SnAl5Ca2Sr3 in P-6m2 by r2SCAN -> dNN(Al–Al) 2.70 Å, shortest Sr–Al bond length 3.25 Å, shortest Sr–Sn bond length 3.31 Å, shortest Ca–Al bond length 3.52 Å